DFT results

| compound | symmetry | method | average net Bader charge per K atom [e] | average net Bader charge per Tc atom [e] | average net Bader charge per P atom [e] |
|---|---|---|---|---|---|
| potassium technetium phosphide (KTcP) | P4/nmm, No. 129 | r²SCAN+rVV10 | 0.70 | 0.31 | -1.01 |